Computed values

According to r2SCAN+rVV10, the etch step SF6(g) → 3 F (each on 1 Si) + SF3 (near the surface, with no covalent bond to it), where the SF3 is held as a cation (SF6 breaking its S-F bond) on CoSi2(111) (Si/Co/Si top trilayer, no adsorbates) (1.10 nm² cell) (remark: not checked against measurements) has an intrinsic activation energy (relative to the adsorbed reactant) of 0.62 eV, a TS energy relative to separated reactants of 0.42 eV, an Ea,rev of 4.88 eV and an overall activation energy, taken as the largest climb from any state to a later one of 0.62 eV.
According to HSE06 on r2SCAN geometries, an O atom (bonded to 2 Ga and 1 Zn; 3.14 Å from the defect) at an O vacancy holding one H (charge -1; as H on metal; the missing O was bonded to 1 In, 1 Ga and 1 Zn; nearest metals In at 1.7 Å, Ga at 1.8 Å, Zn at 2.1 Å, Zn at 2.8 Å and Ga at 3.1 Å) in a-InGaZnO4 model prepared by cooling at 3 K/ps (remark: such values missed their lab check; a learned potential made the glass; metals trap two of the electrons, and in HSE06 such forms are almost never as stable as charge +1) has a ¹⁷O quadrupolar coupling constant C_Q of -4.73 MHz.